r2SCAN+rVV10 gives a free-standing (100) film of 5 cation layers cut from α-PbO2-type (Pbcn) GeO2 (indexed on a 4.3 × 5.3 × 4.8 Å cell, bare) (remark: not checked against measurements) a surface energy (mean of both faces) of 2.10 J/m2, an energy relative to the bulk rutile (P42/mnm) phase of 766.5 meV per cation, an energy of the crystal that it was cut from relative to the bulk rutile (P42/mnm) phase of 99.7 meV per cation and a magnitude of the difference between its faces' vacuum levels of 0.01 eV. ωB97M-V//ωB97X-D3(BJ) predicts that gaseous FeMe2 (name: dimethyliron) has a Fe 3d share of the extra electron's orbital in the relaxed anion of 53 %, a Fe 4s share of the extra electron's orbital in the relaxed anion of 40 %, a share of the extra electron's orbital in the relaxed anion that lies outside the free atoms' occupied shells of 4 % and a root-mean-square radius of the extra electron's orbital in the relaxed anion of 1.8 Å. r2SCAN+rVV10 gives butanethiol adsorbed on amorphous Si3N4 with 4.3 F and 4.3 NH per nm² (1.16 nm² cell) (remark: one patch of a glass that a learned potential made; the slab has a lower form) a shortest distance from the molecule's S to the surface's H of 2.69 Å and a net Bader charge of the adsorbed molecule of 0.03 e. DFT (LDA) predicts that wurtzite GaN with Sc on 16.7% of the cation sites, with the dopants filling adjacent basal planes in turn (stress-free, Ga40Sc8N48 cell, uniform polarization reversal through the layered hexagonal structure) (remark: not checked against measurements) has a switching barrier of 350.7 meV per formula unit and an energy of the reversed state relative to the start, with the dopants left in place of 0.1 meV per formula unit.